1. orthorhombic LaSn5 in Immm, orthorhombic: r2SCAN resistivity times mean free path along worst axis 21.6 ×10⁻¹⁶ Ω m²
2. tetragonal YZr2Zn in P4mm, tetragonal: r2SCAN resistivity times mean free path along worst axis 40.4 ×10⁻¹⁶ Ω m², spin polarisation of current 14 %
3. Sr3Ge5 in P-62m: r2SCAN resistivity times mean free path along worst axis 39.4 ×10⁻¹⁶ Ω m²
4. orthorhombic Hf4Zn3Ga in Pmmm, orthorhombic: r2SCAN resistivity times mean free path along worst axis 25.2 ×10⁻¹⁶ Ω m²